crystal	symmetry	method	result
lead ruthenium fluoride (Pb2RuF8)	C2/m	r2SCAN	E(VB) − E(VB−1) in the spin channel of the valence-band maximum 0.65 eV
CuSiF6·4H2O	P21/c	r2SCAN+rVV10	E(VB) − E(VB−1) in the spin channel of the valence-band maximum 0.00 eV; E_VBM − E_VBM(opposite spin) 0.66 eV
cerium magnesium aluminum sulfide (Ce3MgAlS7)	P63	r2SCAN	E(VB) − E(VB−1) in the spin channel of the valence-band maximum 0.00 eV; E_VBM − E_VBM(opposite spin) 1.28 eV
Na2MnGe2S6	Cc	r2SCAN	E(VB) − E(VB−1) in the spin channel of the valence-band maximum 0.00 eV